First-principles data

When Mg dissolved in W2C [P-31m] (chemical potentials bounded by the elemental phases or spontaneous vacancy formation, competing compounds not considered) is calculated with r²SCAN (remark: not checked against measurements), the equilibrium activation energy of diffusion as an interstitial, from its most stable site (W-rich) is 6.88 eV and the equilibrium activation energy of diffusion as an interstitial, from its most stable site (C-rich) is 6.92 eV.

We ran r²SCAN on an O atom (bonded to 3 Ga; 3.99 Å from the defect) (the lower in coupling of 2 such) at interstitial H (charge +1; as a hydroxyl; nearest metals Ga at 2.3 Å, Ga at 2.4 Å, Ga at 2.5 Å, Ga at 2.6 Å and Ga at 3.4 Å) in amorphous Ga-Zn oxide (Ga:Zn = 5:1) (remark: such values missed their lab check; a learned potential made the glass; includes a lasting rearrangement of the glass) and found that its quadrupole coupling C_Q of ¹⁷O is 4.83 MHz and its field-gradient asymmetry η is 0.38.

We ran r²SCAN on a complex of carbon substituting for oxygen and gallium substituting for hafnium in HfZrO4 [Pc] (ordered alloy, ground-state structure in each charge state) (remark: its two charges lie on unlike sites or axes; not checked against measurements) and found that its transition level above valence band (+3/+1) is 2.14 eV, its pressure coefficient of the transition level's height above the valence band (+3/+1) is -14 meV/GPa and its pressure coefficient of the transition level's depth below the conduction band (+3/+1) is 27 meV/GPa.

When a complex of arsenic substituting for silicon and titanium substituting for silicon in 4H-SiC [P63mc] (4H polytype, charge 0, spin 1/2, on the hexagonal site of Si and the quasi-cubic site of Si, about Cs symmetry, nucleus: C with 2 Si at 1.86 Å, 1 As at 1.89 Å and 1 Ti at 2.13 Å, 2.13 Å from the atom with the most spin) is calculated with DD-PBE0 on HSE06 geometries, the isotropic ¹³C hyperfine coupling a is -13.3 MHz, the axial ¹³C hyperfine coupling b (A∥ = a + 2b) is 0.91 MHz and the net spin on the atom (in its Voronoi cell) is 0.023 electrons.

We ran HSE06 on Zr substitution at Mo paired with a neighbouring H adatom, free-standing 2D 2H-MoSe2 (remark: the same atoms are lower as another defect; a lower bound, as the guest's own compounds aren't counted; not checked against measurements) and found that its formation energy when neutral (Mo-rich, with Zr from hcp Zr and H from H2 gas) is -0.27 eV and its formation energy when neutral (Se-rich, with Zr from hcp Zr and H from H2 gas) is -2.58 eV.

We ran binary-encounter-Bethe (BEB) theory on G0W0 levels//ωB97X-D3(BJ) on gaseous SeMe(SiH3) (name: methyl(silyl)selenium) (remark: not checked against measurements) and found that its total electron-impact ionization cross section at 10 eV is 0.297 Å², its total electron-impact ionization cross section at 12 eV is 0.977 Å², its total electron-impact ionization cross section at 15 eV is 2.72 Å², its total electron-impact ionization cross section at 20 eV is 5.86 Å², its total electron-impact ionization cross section at 30 eV is 9.86 Å² and its total electron-impact ionization cross section at 50 eV is 12.3 Å².

We ran r²SCAN+rVV10 on initially bare GaN(10-10), after replacing 2 N by 3 O at 6.1 places per nm² (0.99 nm² slab cell) (remark: from a provisional projection) and found that its mean O-Ga ICOHP (added O bonded to 3 Ga, with at least one of those over 0.6 Å above it) is -5.42 eV and its mean O-Ga bond order ICOBI (added O bonded to 3 Ga, with at least one of those over 0.6 Å above it) is 0.57.

We ran RPBE ΔSCF on r²SCAN+rVV10 geometries on a surface Al atom (bonded to 8 Al, and to F of the adsorbate; 0.1 Å above the adsorbate-free surface's top heavy atom) beside the adsorbed product of the step WF5* → WF4* + F* (earlier: WF6 dissociates at its bond to F) on bare Al(111) slab (at a coverage of 0.91/nm²) (remark: its lab check passed, but had no case like this; not fully relaxed in its magnetic state; may be in another magnetic state; the product may have lower forms) and found that its core-level Al 2p3/2 binding energy (from the Fermi level, calibrated to one measured line) is 73.09 eV and its core-level Al 2p3/2 binding-energy shift (relative to the substrate's own line) is 0.44 eV.

When randomly distributed Si vacancies in VSi2 [P6222] (5% of Si sites or 3.2 defects per 100 total sites, initial magnetic moments parallel) is calculated with PBEsol, the rough share of the projected density of states at the Fermi level (on V) is 93 % and the rough share of the projected density of states at the Fermi level (on Si) is 7 %.

When an O atom (bonded to 2 In and 2 Ga at 1.96 to 2.20 Å) in amorphous In-Ga-O with In:Ga = 3:1 (sample 8, generated by quenching, no defect introduced) is calculated with r²SCAN (remark: such values missed their lab check; a learned potential made the glass), the quadrupole coupling C_Q of ¹⁷O is 2.73 MHz and the field-gradient asymmetry η is 0.66.

When gaseous BH(tBu)2 (name: bis(tert-butyl)borane) is calculated with ωB97M-V//ωB97X-D3(BJ), the change in the cation's energy on relaxing from the neutral's geometry is -0.70 eV.

We ran r²SCAN molecular dynamics on the recoil ejection of HfF from the surface of rearranged form of bare monoclinic HfO2(001), then modified (O replaced by 2 F: 2.8 per nm²) (kick along the outward normal to the group HfF as a whole with ligands that it shared with its neighbours, which has 4 Hf-O, 1 Hf-F and 1 F-Hf bonds to the surface and whose Hf lies 1.21 Å below the highest atom, 1.06 nm² cell at 0 K, one trajectory after a recoil of 21.16 eV, the departing fragment being the kicked atoms with any ligands that hung on them, less any that have broken away) and found that its rise of the departing fragment (at 115.41 fs) is 3.55 Å, its rise of the departing fragment (at 140.88 fs) is 4.01 Å, its rise of the departing fragment (at 175.97 fs) is 4.52 Å, its rise of the departing fragment (at 207.69 fs) is 5.01 Å and its rise of the departing fragment (at 242.48 fs) is 5.53 Å.